Computed values

clean Si(111) 2×2, adatom/rest-atom reconstructed, Cl atom (bonded to Hf; Cl-Hf 2.30 Å) of intact adsorbed HfCl4, 0.65 nm⁻² coverage
functional: HSE06 ΔSCF on r2SCAN+rVV10 geometries
remark: its lab check passed, but had no case like this; the real surface's full reconstruction is left out; partly dissociated, with a bond stretched by over 18%; at best metastable, as a reacted form is lower
BE(Cl 2p3/2) relative to E_vac of the surface prior to adsorption (single-line experimental calibration): 204.12 eV

As dangling bond backed by one As atom, one Ga atom and one In atom near the Al2O3 interface with the As-terminated (001) face of In0.5Ga0.5As, 1.4 Å into the In0.5Ga0.5As from interface 2, the lower As-terminated (001) face of In0.5Ga0.5As against Al2O3, total charge 0, reaction: As-H + H′2 → As-H′ + HH′
functional: RPBE
remark: one path at one site in one model; an end point may not be fully relaxed; more than one step, with one saddle converged; the path dips below its start; not checked against measurements
activation barrier in the forward direction: 0.64 eV

α-Al2O3 [No. 167], Ir-for-Al substitution (Ir_Al), charge +2, spin 1, about C1 symmetry, nucleus: O with 3 Al at 1.88 to 2.04 Å and 1 Ir at 1.93 Å, 1.93 Å from the atom with the most spin
functional: r2SCAN on HSE06 geometries
remark: in a test radical the isotropic part was over 25% off the all-electron value
¹⁷O isotropic hyperfine coupling constant: -9.77 MHz
electron–nuclear dipolar coupling constant T for ¹⁷O (A∥ = A_iso + 2T): -11.2 MHz

fluorite CaF2, F interstitial (F_i), total magnetic moment 1 μB for q = 0 and 0 μB for q = -1
functional: r²SCAN
remark: from an extrapolated curve; such barriers missed their lab check, and real ones can be far lower
hole capture barrier Eb (classical, CCD, initial charge state q = -1): 0.06 eV
hole capture barrier from Marcus theory (initial charge state -1): 0.11 eV